DFT results

scandium hafnium platinum silicide ScHfPt4Si2 [No. 38]
functional: HSE06
average DOS within approximately ±0.4 eV of the Fermi level: 0.235 states/eV per atom